uncharged 180° domain wall in an SnS-type monolayer of Pb2STe (Pb and S above, Pb and Te below), started between two rows, two walls per 10 cells
functional: r2SCAN+rVV10
remark: not checked against measurements; the wall may be at a saddle, and functionals differ widely
domain wall energy (negative if stripe domains are favored): 19.83 meV/Å
wDW from the steepest inter-row gradient: 4.6 Å
peak polar displacement between the walls normalised to that of the uniformly polarised layer: 0.99

an uncharged 180° domain wall in a CuInP2S6-type monolayer of CuGaP2Se6, started between two rows of mobile ions, two walls per 2 cells
functional: PBEsol
remark: not checked against measurements; the wall may be at a saddle, and functionals differ widely
domain wall energy (negative if stripe domains are favored): -7.00 meV/Å
peak polar displacement between the walls normalised to that of the uniformly polarised layer: 1.03

an uncharged 180° domain wall in an SnS-type monolayer of GeS, at +4% strain along the armchair axis with the other axis held, started between two rows, two walls per 6 cells
functional: PBEsol
remark: not checked against measurements; the wall may be at a saddle, and functionals differ widely
domain wall energy (negative if stripe domains are favored): 91.07 meV/Å
peak polar displacement between the walls normalised to that of the uniformly polarised layer: 0.99

an uncharged 180° domain wall in an SnS-type monolayer of SiSe, started on a row with an upper metal, two walls per 10 cells
functional: LDA
remark: not checked against measurements; the walls overlap; the gap closes, so it's sensitive to the k-mesh; the wall may be at a saddle, and functionals differ widely
domain wall energy (negative if stripe domains are favored): 58.61 meV/Å